Q: What does hybrid DFT (HSE06) give for As4Ba3Ir3NiRu2Sb2 (P1, triclinic)?
A: The theoretical E_g is 0.00 eV.

Task: estimate the DFT (LDA) result for the (110) surface plane of CrGeO4 (I41md, tetragonal) (8.8 Å film).
Answer: theoretical E_g 0.00 eV

Q: What does hybrid DFT (HSE06) give for CdPd8Te6 (Pm, monoclinic) (middle pair) (remark: doubtful: it includes the strain energy of another functional's geometry)?
A: The energy of the pair relative to the two isolated defects is 0.005 eV.

Task: estimate the DFT (PBEsol) result for the (11-20) surface plane of AlF6LiRb2 (P-3m1, trigonal) (5.9 Å film).
Answer: E_vac − E_VBM 7.23 eV

Task: estimate the DFT (PBEsol) result for neutral hafnium on the titanium site in HfMo2N4Ti (C2/m, monoclinic) (32-atom cell, from the pure elements) (remark: doubtful: it relaxed to a cell whose proportions differ from the given one's by over 8%).
Answer: defect formation energy 0.71 eV

Task: estimate the DFT (PBEsol) result for tin-site niobium in F6HSnTl (P1, triclinic) (1 in 4).
Answer: ΔE_sub -2.35 eV

Q: What does DFT (PBEsol) give for MoWP2O8F2 (P-1)?
A: The density is 4.485 g/cm^3, the mean NN distance is 1.660 Å, the mean separation ⟨d⟩ between tungsten and its 6 closest neighbors is 1.963 Å and the mean separation ⟨d⟩ between molybdenum and its 6 closest neighbors is 2.024 Å.

Q: What does vdW-DF2 give for a neutral zinc vacancy (site 3 of 3) in Cd2MgTe6Zn3 (Pmm2, orthorhombic) (24-atom cell) (remark: doubtful)?
A: The theoretical max. energy gap near E_F is 0.897 eV.

Task: estimate the PBEsol+DMFT result for nickel-site iron in MgNiO2 (Pmmm, orthorhombic) (1 in 8).
Answer: long-time d-shell moment in the paramagnet (maximum over sites) 3.826 μ_B and maximum instantaneous local moment of a d shell 3.846 μ_B

Task: estimate the hybrid DFT (HSE06) result for boron-site chromium in hexagonal BMg3N3 (1 in 8).
Answer: theoretical max. energy gap near E_F 1.163 eV, theoretical E_LUMO − E_HOMO 1.163 eV, net spin magnetisation per cell 3 μ_B and largest on-site spin moment 2.946 μ_B

Q: What does TM give for lead-site indium in F6MgPb (R-3, rhombohedral) (1 in 4)?
A: The net spin magnetisation per cell is 0.999 μ_B and the largest on-site spin moment is 0.124 μ_B.

Q: What does DFT (PBEsol) give for CoIrMg2Sn2 (P-4m2, tetragonal)?
A: The density is 8.019 g/cm^3, the mean NN distance is 2.684 Å, the mean separation ⟨d⟩ between cobalt and its 12 closest neighbors is 2.786 Å and the mean separation ⟨d⟩ between iridium and its 12 closest neighbors is 2.786 Å.

Q: What does vdW-DF3-opt1 give for a neutral lanthanum self-interstitial in AuLa2Pt3Si4 (P-4m2, tetragonal) (30-atom cell, from the pure elements) (remark: doubtful: it includes the strain energy of another functional's geometry)?
A: The defect formation energy is 4.39 eV.

Q: What does hybrid DFT (HSE06) give for the (100) surface plane of As2BaCaCd (Cmc21, orthorhombic) (4.4 Å film)?
A: The mean NN distance is 2.738 Å, the slab thickness between the outermost nuclei is 6.264 Å and the shortest interatomic distance is 2.579 Å.

Task: estimate the DFT (LDA) result for Sn2GeCl8 (P21/c).
Answer: theoretical E_g 1.46 eV

Task: estimate the optB88-vdW result for ordered WS0.25Te1.75 (Pm, monoclinic).
Answer: theoretical max. energy gap near E_F 0.599 eV and theoretical E_LUMO − E_HOMO 0.599 eV

Task: estimate the DFT (r2SCAN) result for the (001) surface plane of GaP (P42/mnm, tetragonal) (3.8 Å film).
Answer: CBM depth below vacuum 3.65 eV
When GaP (cubic, F-43m) is measured, the electron affinity is 4 eV.

Task: estimate the hybrid DFT (HSE06) result for a neutral As vacancy (site 1 of 2) in CdAs2 (P41212) (24-atom cell).
Answer: theoretical max. energy gap near E_F 0.607 eV and theoretical E_LUMO − E_HOMO 0.000 eV
Experiment gives undoped CdAs2 (tetragonal, I4122) a band gap of 1.0 eV.

Task: estimate the DFT (r2SCAN) result for Mn substituting for Ni (site 1 of 2) in BaNi4O8 (R-3m) (1 in 8) (remark: doubtful: the cells may differ in a second way, such as a distortion that only some of them made, so their differences needn't come from the stated change).
Answer: density of states N(E) averaged over approximately E_F ± 0.4 eV 0.281 states/eV per atom and DOS spin polarization near E_F 55.21 %

Q: What does HSE12s give for the (101) surface plane of Ca5Mg4Y (P4/mmm, tetragonal) (7.6 Å film) (remark: doubtful: it includes the strain energy of another functional's geometry)?
A: The surface formation energy is 0.66 J m-2.

Q: What does DFT (r2SCAN) give for CoNi3Pt2Ru (Imm2, orthorhombic)?
A: The net magnetization is 0.85 μB per atom.

Task: estimate the hybrid DFT (HSE06) result for the (001) surface plane of CeRu4Sn6 (I-42m, tetragonal) (4.9 Å film).
Answer: surface formation energy 1.61 J m-2

Task: estimate the rVV10 result for a neutral zirconium vacancy in CuI6Zr (C2, monoclinic) (32-atom cell).
Answer: density of states N(E) averaged over approximately E_F ± 0.4 eV 0.722 states/eV per atom, DOS spin polarization near E_F 3.30 %, net spin magnetisation per cell 0.194 μ_B and largest on-site spin moment 0.207 μ_B

Q: What does SOGGA give for Ag2GeS4Sb (Pmn21, orthorhombic)?
A: The density of states N(E) averaged over approximately E_F ± 0.4 eV is 0.138 states/eV per atom.